First-principles data

compound & space group & functional & result \\
\hline
NbTa$_{2}$ & P$\bar{3}$m1 & PBEsol & room-temperature resistivity 19 μΩ·cm \\
Ca2Pd2Cd & Immm & PBEsol & K$_{0}$ 68 GPa \\